[r²SCAN+U] rhombohedral NaMnAsO4 in R-3, #148: formation enthalpy = -1.87 eV per atom
[r2SCAN meta-GGA] BaRuSbF in P4/nmm, no spin: V/N = 22.9 A^3/atom
[r²SCAN+rVV10] monoclinic IrTaTe4 in C2/m, #12: net magnetization = 0.00 μ_B/atom
[r2SCAN meta-GGA] tetragonal KPd2Sb2 in I4/mmm, #139: formation enthalpy = -0.50 eV per atom
[LDA against the same mixture] monoclinic (S4)(PF6)2 in C2/m, #12, compare: mixture: LDA energy relative to the mixture of competing phases = -27 meV per atom
[HSE06 hybrid DFT] HgTaBr7 in P1: calculated Eg^dir = 3.08 eV
[r²SCAN+rVV10] RbNi3BiS2 in R-3m: formation enthalpy = -0.44 eV per atom
[r2SCAN meta-GGA] tetragonal KBC4N4 in I4_1/a, #88: V/N = 17.3 A^3/atom
[DFT (PBE)] tetragonal La5Sn3 in I4/mcm, #140: V/N = 32.7 A^3/atom
[r2SCAN meta-GGA] orthorhombic YOsC2 in Cmcm, #63, no spin: crystal density = 9.60 g/cm^3, atomization energy per atom = 7.09 eV per atom, density of states at the Fermi energy = 0.43 per eV per atom
[HSEsol] monoclinic KAg3Te2 in C2/m, #12: calculated Eg^dir = 0.94 eV, crystal density = 6.29 g/cm^3, formation energy ΔEcp relative to the most competing phases = -21 meV per atom
[r²SCAN+U] orthorhombic FeAl3O6 in Pna2_1, #33: calculated band gap = 3.08 eV
[r2SCAN meta-GGA] cubic LiFePd2 in Fm-3m, #225: crystal density = 8.51 g/cm^3, formation energy ΔEcp relative to the most competing phases = 5 meV per atom, atomization energy per atom = 3.89 eV per atom, density of states at the Fermi energy = 0.60 per eV per atom
[r2SCAN meta-GGA] orthorhombic Co(OH)F (cobalt fluoride hydroxide) in Pmn2_1, #31: formation enthalpy = -1.54 eV per atom
[r²SCANh] chalcopyrite BeSiAs2: calculated Eg^dir = 1.77 eV, crystal density = 4.12 g/cm^3, formation energy ΔEcp relative to the most competing phases = -124 meV per atom
[HSEsol] hexagonal CsTaCl6 (caesium hexachlorotantalate) in P6_3mc, #186: net magnetization = 0.00 μ_B/atom
[r2SCAN meta-GGA] SrNi5Ge2P in Cmcm: net magnetization = 0.00 μ_B/atom
[HSE06 hybrid DFT] trigonal LiTlSnF6 in P312, #149: calculated Eg^dir = 5.52 eV
[r2SCAN meta-GGA] cubic Fe2CuAl in F-43m, #216: V/N = 12.2 A^3/atom
[r²SCAN+U] monoclinic Cs3Co2O5 in C2, #5: V/N = 21.4 A^3/atom
[HSE06 hybrid DFT] KNa4CuO3 in P4mm: calculated band gap = 3.31 eV
[r2SCAN meta-GGA] orthorhombic Y3O3BrCl2 in Pmmn, #59: bulk elastic modulus = 34 GPa
[r2SCAN meta-GGA] ScMgGe in P4/nmm: V/N = 19.8 A^3/atom
[r2SCAN meta-GGA] orthorhombic BeB2 (beryllium diboride) in Cmcm, #63: crystal density = 2.21 g/cm^3, atomization energy per atom = 5.50 eV per atom, density of states at the Fermi energy = 0.077 per eV per atom [experiment: BeB2 (phase not stated): density = 2.42 g/cm³ (theoretical density)]